formula & symmetry & system & theory & remark & result \\
\hline
α-cristobalite SiO2(101) with 4.9 single silanols per nm² & - & band of the Mo-O stretch of O bonded to Mo and Si (mixed with the Si-O stretch of O bonded to Mo and Si; one mode per cell) at the reacting site after the step O-MoCl4* + AlMe3 → O-MoMeCl3* + AlMe2Cl (earlier: MoCl5 binds at O-H and loses Cl as HCl), 1.6 nm² cell & GGA-PBEsol & such values missed their lab check in r2SCAN+rVV10; the product may have lower forms & vibrational frequency in the harmonic approximation 972 cm⁻¹ \\
β-Si$_3$N$_4$(0001) with NH$_2$ and NH coverages of 6.0 and 6.0 nm⁻² & - & band of the antisymmetric deformation of CH3 bonded to C (mixed with the bend of CH bonded to two C and Ru; 3 modes per cell) at the reacting site after the step N-H* + Ru(EtCp)(dmpd) → N-Ru(EtCp)* + Hdmpd (dmpd = 2,4-dimethylpentadienyl), computational cell 1.5 nm² in area & GGA-PBEsol & such values missed their lab check in r2SCAN+rVV10; the product may have lower forms & intensity-weighted ⟨ν̃_harm⟩ 1434 cm⁻¹ \\
OH-terminated α-Al$_2$O$_3$(0001) with 15.3 bridging OH nm⁻² & - & band of the O-H stretch of OH bonded to two Al (one mode per cell) at the reacting site after the step O-SiMe3* + AlMe3 → O-AlMe2* + SiMe4 (earlier: SiMe3(NMe2) binds at O-H and loses NMe2 as HNMe2), computational cell 1.4 nm² in area & r2SCAN+rVV10 & such values missed their lab check in r2SCAN+rVV10; the product may have lower forms & vibrational frequency in the harmonic approximation 3858 cm⁻¹; band position with Morse anharmonic correction 3671 cm⁻¹; harmonic band position after H → D exchange 2809 cm⁻¹ \\
clean (110) surface of molybdenum & - & band of the C-O stretch of O bonded to C and two Mo (the higher in wavenumber of 2 such; one mode per cell) at the reacting site after the step CoCp(CO)2 → Co(C5H5)(CO)* + CO*, computational cell 1.1 nm² in area & GGA-PBEsol & such values missed their lab check in r2SCAN+rVV10; the product may have lower forms & vibrational frequency in the harmonic approximation 1347 cm⁻¹ \\
zinc-blende GaP & F-43m & Be on Ga's site, charge -1, Td symmetry, local vibrational mode: the 3rd highest of 3, mostly of atoms other than the defect's Be, 3-fold degenerate, in a phonon gap & PBEsol at r2SCAN's lattice & its lab check passed, but had no case like this & harmonic frequency calculated in the 64-atom host supercell with one k-point 278 cm⁻¹ \\
Si(100)-(2×1), with one H on each dimer atom & - & band of the skeletal bend at CH bonded to two C and Hf (the 2nd highest in wavenumber of 3 such; 2 modes per cell) at the reacting site after the step Si-H* + Hf(MeCp)2Me(OMe) → Si-Hf(MeCp)2(OMe)* + CH4, 1.2 nm² cell & rev-vdW-DF2 & the product may have lower forms & intensity-weighted ⟨ν̃_harm⟩ 600 cm⁻¹ \\
hydroxylated m-HfO$_2$(001) with 7.6 bridging OH/nm² & - & band of the antisymmetric Hf-O stretch of OH bonded to two Hf (mixed with the bend of OH bonded to two Hf; one mode per cell) at the reacting site after the step O-H* + (O)2HfCl2* → (O)3HfCl* + HCl (earlier: HfCl4 binds at O-H and loses Cl as HCl, then the grafted group loses Cl as HCl to another O-H; one surface proton had also moved), computational cell 1.1 nm² in area & GGA-PBEsol & such values missed their lab check in r2SCAN+rVV10; the product may have lower forms; less sure, as it couples to atoms that were held & vibrational frequency in the harmonic approximation 539 cm⁻¹ \\
amorphous InGaZnO$_4$ surface carrying 6.9 × 10¹⁴ OH/cm² & - & band of the bend of OH bonded to two Zn (the higher in wavenumber of 2 such; one mode per cell) at the reacting site after the step O-H* + O-AlMe2* → (O)2AlMe* + CH4 (earlier: AlMe3 monomer binds at O-H and loses Me as CH4), computational cell 1.2 nm² in area & GGA-PBEsol & such values missed their lab check in r2SCAN+rVV10; one small patch, and a learned potential made the glass; another conformer than in r2SCAN+rVV10; the product may have lower forms & vibrational frequency in the harmonic approximation 758 cm⁻¹ \\
2H-WS2 & P63/mmc & C on S's site next to N on S's site, 2H polytype, at the measured lattice, charge -1, C3v symmetry, local vibrational mode: the highest of 4, 2-fold degenerate & r²SCAN & - & vibrational frequency in the harmonic approximation 755 cm⁻¹; harmonic frequency from the reduced set of displacements used to compare functionals 757 cm⁻¹; ω$_{harm}$ (¹²C → ¹³C at the defect's C) 726 cm⁻¹ \\
Ge(100)-2×1 saturated with one OH and one H per dimer (OH groups aligned on one side of the row) & - & band of the Hf-O stretch of O bonded to Ge and Hf (mixed with the motion of the slab's own bonds; Ge-O stretch of O bonded to Ge and Hf; 2 modes per cell) at the reacting site after the step O-H* + Hf(NEtMe)4 → O-Hf(NEtMe)3* + HNEtMe, computational cell 1.3 nm² in area & GGA-PBEsol & the product may have lower forms & intensity-weighted ⟨ν̃_harm⟩ 312 cm⁻¹ \\
fluorinated wurtzite ZnO(10-10), with 11.9 F per nm² & - & band of the antisymmetric Zn-F stretch of F bonded to two Zn (mixed with the antisymmetric Zn-O stretch of O bonded to four Zn; antisymmetric Zn-F stretch of F bonded to three Zn; 9 modes per cell), computational cell 1.3 nm² in area & rev-vdW-DF2 & such values missed their lab check in r2SCAN+rVV10 & intensity-weighted ⟨ν̃_harm⟩ 397 cm⁻¹ \\
GaN & - & N self-interstitial neighboring a substitutional B impurity at the Ga site ($\mathrm{N_{i}}$–$\mathrm{B_{Ga}}$), charge +2, Cs symmetry, local vibrational mode: the 9th highest of 11, in a phonon gap & r²SCAN & its lab check passed, but had no case like this & vibrational frequency in the harmonic approximation 436 cm⁻¹; harmonic wavenumber after ¹⁴N → ¹⁵N isotopic substitution at the defect N atom 433 cm⁻¹; harmonic local-mode frequency with boron-10 substituted for the defect's boron-11 atom 438 cm⁻¹ \\
Ru(0001), with a quarter layer of O in hcp hollows (2×2) & - & band of the antisymmetric Ru-O stretch of O bonded to Hf and three Ru (2 modes per cell) at the reacting site after the step Hf(NMe2)4 → Hf(NMe2)3* + NMe2*, 1.0 nm² cell & r2SCAN+rVV10 & such values missed their lab check in r2SCAN+rVV10; the product may have lower forms & intensity-weighted ⟨ν̃_harm⟩ 362 cm⁻¹; harmonic band position after H → D exchange 348 cm⁻¹ \\